Computed values

Q: What does hybrid DFT (HSE06) give for AlCd2CuTe4 (I-42m)?
A: The theoretical direct band gap is 1.79 eV and the theoretical band gap with SOC is 1.53 eV.